First-principles data

a search for surface states (r2SCAN) gives In5Al7O18 (Cm) (remark: a learned potential puts a cut that couldn't be used 1.26 J/m² lower) a calculated intrusion of filled surface bands into the bulk gap of 0.94 eV and a calculated extent of unoccupied surface states into the band gap of 0.55 eV. a search for surface states (r2SCAN) predicts that barium orthoarsenate (R-3m) has a calculated intrusion of filled surface bands into the bulk gap of 0.00 eV.